At the DFT-PBEsol level, RbPbSbCl6 [P312, No. 149] (remark: without LO-TO splitting) shows a highest zone-center phonon frequency of 240 cm⁻¹.